Calculated properties

We ran r2SCAN on the Ba<sub>2</sub>LaFe<sub>3</sub>O<sub>9</sub>(10-10) surface [P-3m1] (remark: may be polar) and found that its surface formation energy is 1.05 J m-2.
When the Hf<sub>2</sub>CoIn(10-1) surface [C2/m] (no spin) is calculated with r2SCAN, the WF is 4.17 eV.